Within rev-vdW-DF2, solid Fe(C6H6O)(CO)3 (C6H6O has SMILES C=c1ccoc1=C) (molecular crystal, sp. gr. P2/c, Z(primitive) = 4) (remark: this method missed its lab check on differences between like compounds) is found to have a zero-point energy change on sublimation of -3.0 kJ mol⁻¹.

Within rev-vdW-DF2, solid Pb(C9H16NS2)2 (C9H16NS2 has SMILES CCN(C(=S)[S-])C1CCCCC1) (molecular crystal, space group P-1, 2 formula units per primitive cell) (remark: this method missed its lab check on differences between like compounds) is found to have a zero-point energy change on sublimation of -1.6 kJ mol⁻¹.